DFT results

Within HSE06@PBE, MgZnSe2 (Cm) (+2.4% uniaxial strain along [001], other dimensions held) is found to have a theoretical E_g of 2.70 eV.
A sheet of As2Te3 (+0.75% uniaxial strain along a shortest lattice vector) was studied in DFT-HSE06, where its theoretical minimum direct energy gap equals 1.221 eV.
Within DFT-r2SCAN, Ga₂ScYO₆ (P-3m1, trigonal) is found to have a theoretical minimum direct energy gap of 3.585 eV.
Within DFT-PBE, ZnCd₃SSe₃ (Pm, monoclinic) (+2.4% equibiaxial strain in (001)) is found to have a volume of 27.9 A^3/atom.
In the lab, Cu2Te (phase not stated) shows a formation enthalpy of -41.8 kJ/mol (298.15 K). Within DFT-PBE, Cu₂Te (I4₁/amd, tetragonal) is found to have a ΔE_f of 0.19 eV per atom.
Within DFT-PBEsol, Mo₇Ti (C2/m, monoclinic) is found to have an average DOS within approximately ±0.2 eV of the Fermi level of 0.505 states/eV per atom.
Within DFT-PBE, ZnMnTe₂ (P-4m2, tetragonal) is found to have a net magnetic moment μ of 0.00 μ_B/atom.
TiZrN₂ (P4/mmm, tetragonal) was studied in DFT (LDA) (remark: doubtful: it includes the strain energy of another functional's geometry), where its ΔE_f equals -2.07 eV per atom.
Within WC, TiZrBa₂O₆ (P4mm, tetragonal) is found to have a ΔE_f of -3.45 eV per atom.
Within DFT (LDA), InGa₃P₃Sb (Pmm2, orthorhombic) is found to have a ΔE_f of -0.24 eV per atom.
A 2D sheet of SnS was studied in DFT-PBE, where its electron affinity χ equals 3.15 eV.
SiGe (R-3m) (-1% biaxial strain in the (0001) plane) was studied in Tersoff (force field), where its strain energy E_s equals 2.703 meV per atom and its average in-plane normal stress (+ tensile, − compressive) equals -2.062 GPa.
NaNbS3 (R3c) was studied in DFT-PBEsol, where its theoretical density equals 3.357 g/cm3, its mean NN distance equals 2.392 Å, its unit-cell parameter a equals 6.658 Å, its lattice parameter c equals 16.39 Å and its average nearest-neighbor distance at the 2-coordinate S site equals 2.445 Å.
Within DFT-PBEsol, Y₃LaO₆ (R3, rhombohedral) (-1.5% equibiaxial strain in (0001)) is found to have a unit-cell parameter a of 5.770 Å, a lattice parameter c of 15.28 Å, a theoretical density of 5.671 g/cm3, a mean NN distance of 2.220 Å, a smallest first-neighbour distance of oxygen of 2.199 Å and a longest O–neighbour distance in the first coordination sphere of 2.533 Å.
Sc2Al3BN6 (P3m1) was studied in DFT-PBE, where its theoretical density equals 3.273 g/cm3, its mean NN distance equals 1.848 Å, its unit-cell parameter a equals 3.192 Å, its lattice parameter c equals 15.28 Å and its average nearest-neighbor distance at the 4-coordinate Sc site equals 2.041 Å.
Ga2InBAs4 (Pm) was studied in DFT-PBEsol, where its mean distance between the As site and its first-shell neighbors equals 2.371 Å.